the 180° domain wall on (10-10) in wurtzite CuI, the zigzag inversion boundary IDB*, at +3% biaxial strain across the polar axis | HSE06 on r2SCAN+rVV10 geometries (remark: not checked against measurements; the functionals may have ended in unlike forms of the wall) | γ_DW 91.4 mJ/m²
amorphous-phase Ga2O3, reaction Ga-O + HCl → Ga-Cl + H-O of one molecule with one Ga-O bond, at one 2.03 Å bond picked for a low transition state, with the attacked Ga bonded to 5 O, and the leaving O to 4 Ga at angles of 92°, 94° and 138° to the bond, in the product | r2SCAN+rVV10 (remark: a learned potential made the glass; other bonds change too; the molecule splits at another bond first) | distance between the attacked Ga and the leaving O 2.93 Å | distance of the molecule's chlorine atom from the attacked gallium atom 2.40 Å | distance between the Cl of the molecule and the transferred H 2.93 Å | distance d(O–H) between the leaving and transferred atoms 0.99 Å
amorphous In-Ga-Zn oxide (In:Ga:Zn = 5:1:6), O atom (bonded to 1 In, 1 Ga and 2 Zn; 2.88 Å from the defect) at interstitial H (charge -1; as a hydroxyl; nearest metals Zn at 2.3 Å, In at 2.5 Å, Ga at 2.8 Å, In at 3.0 Å and Zn at 3.2 Å) | LAK on r2SCAN geometries (remark: such values missed their lab check; a learned potential made the glass; it may ionize in a larger cell; metals trap two of the electrons, and in HSE06 such forms are almost never as stable as charge +1; includes a lasting rearrangement of the glass) | ¹⁷O quadrupole coupling constant (C_Q) -1.97 MHz
amorphous In-Ga-Zn oxide (In:Ga:Zn = 10:1:1), O atom (bonded to 3 In and 1 Zn; 3.29 Å from the defect) at an O vacancy holding one H (charge -1; as H on metal; the missing O was bonded to 4 In; nearest metals In at 2.0 Å, In at 2.5 Å, In at 2.5 Å, Ga at 2.7 Å and In at 3.2 Å) | HSE06 on r2SCAN geometries (remark: such values missed their lab check; a learned potential made the glass; it may ionize in a larger cell; metals trap two of the electrons, and in HSE06 such forms are almost never as stable as charge +1; includes a lasting rearrangement of the glass; the sign means little, as η is near 1) | ¹⁷O quadrupole coupling constant (C_Q) -2.27 MHz
reaction ZrCp2Cl2* + Al(CH3)2* → ZrCp2Cl* + Al(CH3)2Cl* on Al-terminated D023-ZrAl3(110) | r2SCAN+rVV10//rev-vdW-DF2 (remark: this method puts whole depositions too far uphill) | reaction energy at infinite separation of the adsorbed species -0.52 eV
wurtzite GaN in P63mc, Fe on Ga's site next to a vacancy of Ga, net spin 5 μB at charge -1 and 6 μB at charge -2 | r2SCAN meta-GGA (remark: may be a broken-symmetry spin state; the spin is unsure; a lower electronic state was found; such energies were too low in their lab check) | vertical emission energy for radiative capture of an electron by the defect in charge state -1 0.41 eV | vertical absorption energy for exciting an electron from the defect at charge -2 to the conduction band 1.20 eV | photon energy of vertical emission on hole capture at charge -2, if radiative 1.16 eV | Franck-Condon photoionization energy for hole release from charge -1 1.96 eV
amorphous carbon-doped silicon oxide (SiCOH) with a methyl/Si molar ratio of unity (represented by Si22C22O33H66), reaction Si-CH3 + CH3OH → Si-OCH3 + CH4 of one molecule with one Si-CH3 bond, one bond chosen as representative, 1.84 Å long, coordination 3 O + 1 C at the attacked Si and 3 H + 1 Si at the leaving C, angles to the bond at that C 110°, 111°, 113° | r2SCAN on r2SCAN+rVV10 geometries (remark: the same calculation in r2SCAN+rVV10 missed its lab check on reaction energies; the glass is a bond-switching model) | ΔE_r (free gas + empty glass → reacted glass + free gaseous byproduct, < 0 if favorable) -1.20 eV
lone Au adatom on stepped Mg(0001) at the B step (triangular microfacet) | transition-state theory on r2SCAN+rVV10 (remark: this method missed its lab check on barriers; the adatom is metastable, as it's lower once it enters or rearranges the surface) | rate constant k(25 °C) per path for descent of the step by hopping 830000 s⁻¹ | rate constant k(100 °C) per path for descent of the step by hopping 1.5e+07 s⁻¹ | rate constant k(250 °C) per path for descent of the step by hopping 4.2e+08 s⁻¹ | rate constant k(400 °C) per path for descent of the step by hopping 2.6e+09 s⁻¹